Calculated properties

Calculations on TiAg in P-3m1 (2 + 2 superlattice) with DFT-HSE06 yield an average DOS within approximately ±0.4 eV of the Fermi level of 0.569 states/eV per atom.
Calculations on CaGeIn4Se8 in R3m with DFT-PBEsol yield an average DOS within approximately ±0.4 eV of the Fermi level of 0.148 states/eV per atom, a Voigt–Reuss–Hill shear modulus of 7.31 GPa, a Hill-averaged Young's modulus of 20.93 GPa, an elastic stiffness coefficient c11 of 72.84 GPa, an elastic stiffness coefficient c12 of 48.34 GPa and an elastic stiffness coefficient c13 of 43.09 GPa.
Calculations on strontium palladium gold germanide (SrPdAuGe2) in F222 with GAM yield an average DOS within approximately ±0.4 eV of the Fermi level of 0.473 states/eV per atom.
Calculations on ruthenium germanide (Ru5Ge) in P2/m with HSEsol yield an average DOS within approximately ±0.4 eV of the Fermi level of 0.734 states/eV per atom.
Calculations on Hf2TiZr6Ag3 in Cmmm (+1.5% biaxial strain in the (001) plane) with DFT-r2SCAN yield an average DOS within approximately ±0.4 eV of the Fermi level of 0.844 states/eV per atom, an energy difference ΔE with respect to the unstrained lattice of 3.021 meV per atom and a mean in-plane stress σ∥ (positive = tensile) of 1.441 GPa.
Calculations on tantalum molybdenum nitride (TaMoN2) in P-6 with DFT-PBEsol yield an average DOS within approximately ±0.4 eV of the Fermi level of 0.467 states/eV per atom, a Voigt–Reuss–Hill shear modulus of 126.1 GPa, a Hill-averaged Young's modulus of 334.8 GPa, an elastic stiffness coefficient c11 of 458.3 GPa, an elastic stiffness coefficient c12 of 277.1 GPa and an elastic stiffness coefficient c13 of 197.5 GPa.
With rev-vdW-DF2, we obtain for AgCuGa4 in P4/mmm an average DOS within approximately ±0.4 eV of the Fermi level of 0.322 states/eV per atom.
With DFT-r2SCAN, we obtain for manganese nickel copper nitride (MnNi2CuN) in P4/mmm (remark: not the ground state) an average DOS within approximately ±0.4 eV of the Fermi level of 0.552 states/eV per atom, a spin polarization near the Fermi level of -23.75 % and a max. atomic spin moment ms of 3.339 μ_B.
Calculations on copper nickel tin antimonide (Cu4Ni2Sn3Sb3) in R32 (+3% (11-20) biaxial strain, out-of-plane dimension fixed) with MGGAC yield an average DOS within approximately ±0.4 eV of the Fermi level of 0.408 states/eV per atom.
Calculations on V2MoTi intermetallic in Immm with r2SCAN+rVV10 yield an average DOS within approximately ±0.4 eV of the Fermi level of 1.559 states/eV per atom.
With r2SCAN+SOC, we obtain for Hf4SSe5Te2 in Pm an average DOS within approximately ±0.4 eV of the Fermi level of 0.285 states/eV per atom.
With HSEsol, we obtain for 4Hb-TaS2 in P63/mmc (+1% biaxial strain in the (0001) plane, other dimensions held) an average DOS within approximately ±0.4 eV of the Fermi level of 0.446 states/eV per atom.
With DFT-PBEsol, we obtain for Ni4Mg3In5 intermetallic in P-43m an average DOS within approximately ±0.4 eV of the Fermi level of 0.525 states/eV per atom.
With N12, we obtain for HfTa4Mo intermetallic in P-1 an average DOS within approximately ±0.4 eV of the Fermi level of 1.193 states/eV per atom.
Calculations on La2Lu3ZrGa4 intermetallic in C222 with OFR2 yield an average DOS within approximately ±0.4 eV of the Fermi level of 0.907 states/eV per atom.
With DFT-r2SCAN, we obtain for HfZrZnN in C2/m an average DOS within approximately ±0.4 eV of the Fermi level of 0.379 states/eV per atom, a max. Γ phonon freq. (computed cell) of 565.7 1/cm and a mixing enthalpy with respect to R-3m Hf2ZnN and R-3m Zr2ZnN of -14.02 meV per atom.